1. H_i near the o-HfO₂(100)/a-Al₂O₃ interface, 0.2 Å inside a-Al₂O₃ from interface 1, coordinated by 1 O (q = +1) or 2 Al (q = -1): HSE (remark: one site in one model; shallow levels aren't counted; its depth differs with its charge) stable charge with the Fermi level at the VBM of orthorhombic HfO2 1 e, stable charge with the Fermi level at the CBM of orthorhombic HfO2 -1 e